Calculated properties

We ran one-shot HSE06 on r2SCAN+rVV10 orbitals and geometries on an unsupported 5-cation-layer Hf$_{0.5}$Zr$_{0.5}$O$_{2}$ (011) slab cleaved from the antipolar Pbca phase (indices in the a, b, c = 10.0, 5.2, 5.1 Å setting, Hf/Zr alternating plane by plane, adsorbate-free) (remark: not checked against measurements; it may have no barrier to the lower form; only metastable; the k-mesh can miss a band edge) and found that its ionisation energy on the higher-vacuum-level side is 7.42 eV, its ionization potential (IP) at the face with the lower vacuum level is 6.85 eV, its electron affinity χ on the side with the higher vacuum level is 2.05 eV, its χ (surface with lower E$_{vac}$) is 1.48 eV and its calculated energy gap (counting any surface states) is 5.37 eV.
We ran r2SCAN+rVV10 on a free-standing (001) film of 3 cation layers cut from polar orthorhombic (Pca21) ZrO2 (polar axis c, with 2 H2O taken up on each face and 1 × (H⁺ taken off on the positive face and H⁺ added on the negative face) per 27 Å² cell) (remark: not checked against measurements; sensitive to the arrangement of H; the k-mesh can miss a band edge) and found that its ionization potential E$_{vac}$ − E$_{VBM}$ at the positively polarized surface is 6.07 eV, its ionization potential (IP) of the negative polar face is 5.74 eV, its EA (positive polar face) is 1.63 eV, its depth of the conduction band minimum below the vacuum level of the negative polar face is 1.30 eV and its calculated energy gap (counting any surface states) is 4.43 eV.
We ran r2SCAN+rVV10 on a freestanding HfO$_{2}$ membrane with (110) faces and 8 cation layers, derived from the monoclinic P21/c polymorph (under +1.5% biaxial strain, clean surfaces) (remark: not checked against measurements; the k-mesh can miss a band edge) and found that its ionization energy averaged over both surfaces is 6.15 eV, its average electron affinity (EA) of the top and bottom surfaces is 1.84 eV and its calculated energy gap (counting any surface states) is 4.31 eV.
We ran one-shot HSE06 on r2SCAN+rVV10 orbitals and geometries on a free-standing (112)-oriented anatase TiO$_{2}$ film (I41/amd, 6 cation layers thick) (uncovered surfaces) (remark: not checked against measurements; the k-mesh can miss a band edge) and found that its ionization energy averaged over both surfaces is 8.88 eV.